## Co64Hf16Ta20 glass
r2SCAN results
remark: a learned potential made the glass; this method failed its lab check
phonon thermal conductivity at 300 K: 0.52 W/(m K)

## Co37Fe30Nb11P22 glass
r2SCAN results
remark: a learned potential made the glass; this method failed its lab check
phonon thermal conductivity at 300 K: 0.78 W/(m K)

## amorphous Fe46Ni38Hf16
r2SCAN results
remark: a learned potential made the glass; this method failed its lab check
phonon thermal conductivity at 300 K: 0.66 W/(m K)

## B12Co66Fe22 glass
r2SCAN results
remark: a learned potential made the glass; this method failed its lab check
phonon thermal conductivity at 300 K: 0.97 W/(m K)